First-principles data

| Formula | Space group | System | Theory | Result |
|---|---|---|---|---|
| Ta₃Nb₂Au | P4/mmm | neutral Va(Ta) defect (next to 4 Au, 4 Nb and 6 Ta), 24-atom cell | HSE06 | D(E) averaged from about 0.4 eV below to about 0.4 eV above EF 0.791 states/eV per atom |
| NbV2C | Cmcm | (010) surface, 13.2 Å film | r2SCAN+D3(BJ)-ATM | D(E) averaged from about 0.2 eV below to about 0.2 eV above EF 0.667 states/eV per atom |